## cesium tin(IV) iodide double perovskite, neutral Sn on the I site, 36-atom cell, from the pure elements
MACE-MPA-0 (machine-learned potential) results
defect formation energy: 0.42 eV

## Mg2GaAl3O8 (C2/m, monoclinic), neutral O monovacancy (next to 2 Al, 1 Ga and 1 Mg), 28-atom cell, from the pure elements
PBE results
defect formation energy: 5.89 eV

## MgZn7O8 (P3m1, trigonal), neutral Zn monovacancy (site 5 of 7), 48-atom cell, from the pure elements
MACE-MPA-0 (machine-learned potential) results
defect formation energy: 4.43 eV

## hexagonal close-packed palladium, neutral N interstitial defect, 36-atom cell, from the pure elements
PET-OMAD-S (machine-learned potential) results
defect formation energy: 0.76 eV

## HfTa2Nb3N6 (Pm, monoclinic), neutral N monovacancy (next to 3 Nb and 3 Ta), 24-atom cell, from the pure elements
PBEsol results
defect formation energy: 2.87 eV

## ferroelectric LiNbO3 (R3c), neutral Nb vacancy, 40-atom cell, from the pure elements
SevenNet-l3i5 (machine-learned potential) results
defect formation energy: 16.04 eV

## CaHfIrZn (F-43m, cubic), neutral Zn on the Hf site, 32-atom cell, from the pure elements
PBE results
remark: doubtful: it includes the strain energy of another functional's geometry
defect formation energy: 0.63 eV

## InGaSSe (P-6m2, hexagonal), neutral In on the Ga site, 32-atom cell, from the pure elements
r2SCAN+D3(BJ) results
defect formation energy: 0.15 eV

## defect chalcopyrite cadmium thioaluminate (I-4, tetragonal), neutral S monovacancy, 35-atom cell, from the pure elements
PBEsol results
defect formation energy: 3.21 eV

## In2Ga2SSe3 (P3m1), neutral In interstitial, under -0.5% of biaxial strain in the (0001) plane, 32-atom cell, from the pure elements
PBE+D3(BJ) results
remark: doubtful
defect formation energy: 1.52 eV

## Ge3Si (R-3m, rhombohedral), neutral Ge on the Si site, under +1% of biaxial strain in the (0001) plane ({111} on the underlying cubic axes), 32-atom cell, Ge-rich
PBE results
defect formation energy: 0.05 eV

## RbCd4As3 (R-3m), neutral Cd vacancy (3-fold site), 32-atom cell, from the pure elements
r2SCAN results
defect formation energy: 2.09 eV

## C15 yttrium dialuminide, neutral Al monovacancy, 24-atom cell, Al-rich
PET-OMat-S (machine-learned potential) results
defect formation energy: 1.89 eV

## SnGe3S2Se2 (Pm), neutral Sn vacancy, 32-atom cell, from the pure elements
r2SCAN+rVV10 results
remark: doubtful: it includes the strain energy of another functional's geometry
defect formation energy: 2.29 eV

## InGaO3 (R32), neutral H interstitial, 40-atom cell, from the pure elements
PBEsol results
defect formation energy: 1.02 eV

## PbGe7 (P3m1), neutral Ge vacancy (site 4 of 7), 32-atom cell, Ge-rich
PBEsol results
remark: doubtful: it includes the strain energy of another functional's geometry
defect formation energy: 0.26 eV

## WMo3Se8 (P-6m2), neutral Se interstitial, 36-atom cell, from the pure elements
PET-OMat-S+D3(BJ) (machine-learned potential) results
defect formation energy: 2.31 eV

## Si4Ge3C (P-43m, cubic), neutral C monovacancy, 32-atom cell, from the pure elements
MACE-MPA-0 (machine-learned potential) results
defect formation energy: 0.08 eV

## MgC4H4O4 (C2, monoclinic), neutral O monovacancy (site 1 of 2), 26-atom cell, from the pure elements
PBE results
remark: doubtful: it includes the strain energy of another functional's geometry
defect formation energy: 4.72 eV

## InGa3GeO8 (P1, triclinic), neutral O monovacancy (site 2 of 8), 26-atom cell, from the pure elements
LDA results
defect formation energy: 4.75 eV

## vacancy-ordered double perovskite Rb2TeBr6 (Fm-3m), neutral Br interstitial, 36-atom cell, from the pure elements
PBE+D3(BJ) results
remark: doubtful: it includes the strain energy of another functional's geometry
defect formation energy: 1.77 eV

## SnSi4C3Ge2 (Cm), neutral Sn-on-Si antisite (site 3 of 4), 30-atom cell, from the pure elements
PBEsol results
defect formation energy: 0.07 eV

## Hf2TiSiO8 (Cmm2), neutral O vacancy (site 2 of 4), 24-atom cell, from the pure elements
MACE-MPA-0 (machine-learned potential) results
defect formation energy: 5.10 eV

## Nb2Mo2Ge3Si5 (Amm2, orthorhombic), neutral Ge monovacancy (site 3 of 3), 36-atom cell, from the pure elements
PBEsol results
defect formation energy: 3.05 eV

## SnGeSb4Te8 (P-1, triclinic), neutral Ge on the Sb site (site 2 of 2), 28-atom cell, from the pure elements
PBE results
remark: doubtful: it includes the strain energy of another functional's geometry
defect formation energy: -0.17 eV

## InAlAsP (P3m1, trigonal), neutral P on the Al site, 36-atom cell, from the pure elements
LDA results
remark: doubtful: it includes the strain energy of another functional's geometry
defect formation energy: 2.59 eV

## ScSbSeTe2 (R3m, rhombohedral), neutral Sb on the Te site (next to 3 Sb), under -1% of biaxial strain in the (0001) plane (on the ordered crystal's own axes), 35-atom cell, from the pure elements
r2SCAN results
remark: doubtful: it includes the strain energy of another functional's geometry
defect formation energy: 0.10 eV

## Mg2CdZn3O6 (Cm, monoclinic), neutral Cd on the Mg site (site 1 of 2), 24-atom cell, from the pure elements
AM05 results
remark: doubtful: it includes the strain energy of another functional's geometry
defect formation energy: 3.33 eV

## SnCSi6 (P-42m, tetragonal), neutral Cu interstitial defect, 32-atom cell, from the pure elements
PBE results
defect formation energy: 0.16 eV

## Ge3SiO8 (C2/m, monoclinic), neutral O monovacancy (site 3 of 3), 36-atom cell, from the pure elements
LDA results
remark: doubtful: it includes the strain energy of another functional's geometry
defect formation energy: 4.90 eV

## Hg3Zn2SeTe4 (Cm, monoclinic), neutral Zn monovacancy (next to 4 Te), 30-atom cell, from the pure elements
PBE results
remark: doubtful: it includes the strain energy of another functional's geometry
defect formation energy: 1.32 eV

## SnHfO4 (Cmmm, orthorhombic), neutral Hf monovacancy, 24-atom cell, from the pure elements
LDA results
remark: doubtful: it includes the strain energy of another functional's geometry
defect formation energy: 18.28 eV